rev-vdW-DF2 predicts that the band of the O-H stretch of hydrogen-bonded OH bonded to two Hf (the higher in wavenumber of 2 such; one mode per cell) at the reacting site after the step O-H* + MoO2Cl2 → O-MoO2Cl* + HCl on a-HfO2 surface at a coverage of 6.7 OH/nm² (cell area 1.2 nm²) (remark: such values missed their lab check in r2SCAN+rVV10; one small patch, and a learned potential made the glass; the product may have lower forms) has a harmonic frequency ω of 3450 cm⁻¹. DFT-PBEsol gives the band of the Ge-H stretch of GeH bonded to Ge and two Si (one mode per cell) at the reacting site after the step Ge2H6(g) → Ge2H5* + H* (at the two atoms of one dimer (bare Ge and bare Ge)) on (001) face of silicon (2×1 structure, rest of the surface covered with H) (cell area 2.4 nm²) (remark: the product may have lower forms) a harmonic frequency ω of 2008 cm⁻¹. r2SCAN+rVV10 gives a gain peak (mostly the O-H stretch of OH bonded to Hf; the lower in wavenumber of 2 such) in the infrared difference spectrum (after less before, reacting groups only, field normal to the surface, 20 cm-1 line width) of the step O-Hf(NEtMe)(OH)2* + H2O → O-Hf(OH)3* + HNEtMe (earlier: Hf(NEtMe)4 binds at O-H and loses NEtMe as HNEtMe, then H2O replaces the grafted group's NEtMe with OH, releasing HNEtMe (twice)) on low-cristobalite SiO2(101) (single-silanol coverage: 4.9 nm⁻²) (cell area 1.6 nm²) (remark: such values missed their lab check in r2SCAN+rVV10; the product may have lower forms) a harmonic frequency ω of 3804 cm⁻¹. RPBE at r2SCAN's lattice predicts that the N–Sc complex (N_O–Sc_Zr) in m-ZrO2 (charge +4, at a 3-fold site of O, C1 symmetry, local vibrational mode: the highest of 2) (remark: its lab check passed, but had no case like this; the structure may be metastable in r2SCAN) has a harmonic vibrational frequency (72-site supercell, single k-point) of 963 cm⁻¹.